Computed values

At the PBEsol level, V3NbRu2 [P4/mmm] (on the lattice of V3NbFe2) shows a DOS within ~0.2 eV of E_F of 1.000 states/eV per atom.